Task: estimate the SCAN+rVV10 result for a K2PtSb2(010) slab in Cmcm (film thickness 14.5 Å) (remark: doubtful: it includes the strain energy of another functional's geometry).
Answer: surface energy per unit area 0.28 J/m^2

Q: What does LDA give for zirconium incorporated on the magnesium sublattice (ZrMg) in AlB2-type magnesium diboride in P6/mmm (doped with 4.17% zirconium)?
A: The electronic density of states near the Fermi level (within about 0.4 eV) is 0.214 states/eV per atom.

Q: What does HSE06 give for tin incorporated on the germanium sublattice (SnGe) in HfPdGe in P6_3mc (substituted fraction x = 1/12)?
A: The electronic density of states near the Fermi level (within about 0.4 eV) is 0.204 states/eV per atom.

Task: estimate the r2SCAN result for the (110) surface of LaCoPdSb2 in P4/nmm (4.5 Å film).
Answer: WF 3.82 eV

Task: estimate the PBEsol result for Zr3VN4 in R-3m.
Answer: cell parameter a 3.157 Å and c 30.44 Å

Q: What does rev-vdW-DF2 give for SnIrPtO6 in Cm?
A: The total magnetic moment per atom is 0.07 μ_B/atom.

Q: What does r2SCAN give for a LaCuIn(10-10) slab in P-62m (film thickness 12.9 Å)?
A: The surface energy per unit area is 1.12 J/m^2.

Task: estimate the HSE06 result for a neutral silicon vacancy (VSi) (next to 1 Ni, 3 Si and 3 Ti) in TiNi2Si6 in P-3m1 (periodic cell with 36 atoms).
Answer: electronic density of states near the Fermi level (within about 0.4 eV) 0.234 states/eV per atom

Q: What does PBEsol give for BaCa2MgSn2O8 in P-3?
A: The hole effective mass (harmonic mean over directions) is 2.007 m₀ and the highest phonon frequency at q = 0 for the cell used in the calculation is 745.6 cm⁻¹.

Task: estimate the SOGGA result for Ge substituting for Zn in InGaZnO4 in R3m (1 in 4).
Answer: substitutional energy 1.62 eV

Task: estimate the LDA result for a scheelite-type LiBiF4(101) slab (film thickness 4.8 Å).
Answer: electron affinity χ 2.05 eV

Task: estimate the MACE-MPA-0 (machine-learned potential) result for chlorine incorporated on the oxygen sublattice (ClO) (next to 2 B) in YBO2Se in Cmc2_1 (substituted fraction x = 1/12).
Answer: substitutional energy 4.73 eV

Q: What does PBEsol+D3(BJ) give for Ba2MgGa7 in P-4m2 (remark: doubtful: it includes the strain energy of another functional's geometry)?
A: The enthalpy of formation is -0.47 eV per atom.

Q: What does PBEsol give for TiCuAl in P-6m2?
A: The lowest zone-centre optic mode frequency (negative when imaginary) is 110.4 cm⁻¹.

Task: estimate the LDA result for neutral tellurium on the selenium site (TeSe) (next to 6 Pb) in Pb3SnSe2Te2 in R3m (32-atom simulation cell, with respect to the elemental phases).
Answer: ΔEf 0.44 eV

Q: What does HSEsol give for a BaScAuTe3(010) slab in P2_1/m (film thickness 13.0 Å) (remark: doubtful: it includes the strain energy of another functional's geometry)?
A: The surface energy per unit area is 0.49 J/m^2.

Task: estimate the HSE06 result for ZnGePAs in I2_12_12_1.
Answer: enthalpy of formation -0.25 eV per atom

Q: What does r2SCAN give for ordered ZnSe0.25Te0.75 in Cm?
A: The compression modulus is 53 GPa.

Task: estimate the r2SCAN result for Na2ScSbSe2S2 in P2/m (remark: doubtful).
Answer: electron effective mass m* 0.79 m₀

Task: estimate the N12 result for a Mg4Cu2Zn(0001) slab in R-3m (film thickness 14.1 Å).
Answer: WF 3.13 eV

Q: What does vdW-DF-C09 give for a Ta2MoCo(110) slab in P4/mmm (film thickness 8.9 Å)?
A: The WF is 4.33 eV.

Task: estimate the PBEsol result for the (110) facet of hafnon (hafnium silicate) (film thickness 9.3 Å).
Answer: electron affinity χ 3.40 eV

Task: estimate the rVV10 result for a neutral Ti-on-Te antisite in Hf3TiSe6Te2 in P2/m (24-atom cell, from the pure elements).
Answer: ΔEf 2.65 eV

Task: estimate the PBEsol result for an In2HfO5(001) slab in Cmcm (film thickness 5.4 Å).
Answer: calculated band-gap energy 1.34 eV

Task: estimate the r2SCAN result for Ti4Fe2As3 in Amm2.
Answer: cell volume per atom 14.6 Å³ per atom

Q: What does vdW-DF3-opt2 give for a 2D slab of CdSn7O8 in Pmm2 (1-layer-thick film) (remark: doubtful)?
A: The VBM depth below vacuum is 5.46 eV.

Q: What does LDA give for Zn2AlInN2O2 in Pc?
A: The cell volume per atom is 11.9 Å³ per atom.

Task: estimate the MS-PBEl result for FePd2Ni6 in C2/m.
Answer: total magnetic moment per atom 0.91 μ_B/atom

Task: estimate the HSE06 result for a Ni3Sn2Sb2(010) slab in Cm (film thickness 8.1 Å).
Answer: WF 4.61 eV

Q: What does PBEsol give for Se substituting for O (site 3 of 4) in Fe2Bi5O12 in P-1 (1 in 24) (remark: not the ground state; doubtful: it relaxed to a cell whose proportions differ from the given one's by over 8%)?
A: The substitutional energy is 3.10 eV.

Q: What does r²SCAN+rVV10 give for an orthorhombic tungsten monoboride(100) slab (film thickness 4.7 Å)?
A: The WF is 4.71 eV.

Task: estimate the PET-OMAD-S (machine-learned potential) result for Ag2SiS3 in Cmc2_1.
Answer: compression modulus 62 GPa